According to HSE06, LiCaBi (No. 62) has a theoretical lowest direct bandgap of 1.04 eV. According to r2SCAN+U, Li3NiO4 (P41212) has a largest atom-resolved magnetic moment of 0.81 μ_B and a spontaneous magnetization of 0.18 T. At the r2SCAN level, Ba2ThO4 (Cmce) shows a theoretical band gap of 3.8 eV. According to r2SCAN, Mg7Pd (No. 11) has a magnetic moment of 0.0 Bohr magnetons per atom. According to r2SCAN, NaCrVF6 (No. 102) has an E_form of -3.1 eV per atom. According to r2SCAN+rVV10, tin(II) selenide (No. 186) has a theoretical band gap of 0.2 eV. When SnSe (orthorhombic distorted rocksalt) is measured, the band gap is 0.9 eV. According to HSE06, lead chloride iodide (No. 62) has a theoretical band gap of 3.6 eV. According to r2SCAN, Na2MgMoO5 (P4/nmm) has an E_form of -2.3 eV per atom.